Simulation summary

NdAlTeO6 (P312) | PBEsol, with faces that a learned potential relaxed and DFT didn't | formation energy of a 5 nm particle, from slabs that a learned potential relaxed and DFT didn't: -2.238 eV per atom
diamond C(111) (θ_F = ⅔ ML, θ_H = ⅓ ML) under an applied strain of −1.2% | LDA | grafting energy: 0.632 eV per site | ionisation potential: 6.67 eV | electron affinity: 2.52 eV
α-LiGaO2 (R-3m) | r2SCAN+rVV10 | calculated least direct gap: 5.11 eV [experiment: LiGaO2 (Pna21): band gap = 5.2 eV]
NiGa2 (Fm-3m) | r2SCAN | energy of formation: -0.32 eV per atom
BaSi2 (barium disilicide) (No. 65) | PBE | net moment: 0.00 μB per atom
cubic SrTiO3 (Pm-3m) | r2SCAN | calculated band gap: 2.26 eV [experiment: band gap = 3.2 eV (298 K)]
ZrTeSe (C2/m) | r2SCAN+rVV10 | volume: 34.6 Å³ per atom
LuAsSe (No. 129) | HSE06 | calculated band gap: 0.00 eV
Rb2PdBr4 (rubidium tetrabromopalladate) (No. 123) | r2SCAN+rVV10 | net moment: 0.00 μB per atom
HgCdO2 (No. 12) | r2SCAN+rVV10 | energy of formation: -0.89 eV per atom
Cs2Pt3Ge4(001) (No. 72) | r2SCAN+rVV10 | surface energy: 0.44 J/m²
CsNa2BaH5 (No. 5) | r2SCAN | energy of formation: -0.37 eV per atom
LiGaI2 (No. 141) | HSE06 | calculated least direct gap: 2.34 eV
ZrFeAs (No. 189), compare: mixture | LDA against the same mixture | energy in LDA above the mixture of its competing phases: 14 meV per atom
ZrP2 (Pnma), (210) surface | r2SCAN | work function: 4.12 eV
Ti4(CN2)N4 (No. 71) | r2SCAN | volume: 11.3 Å³ per atom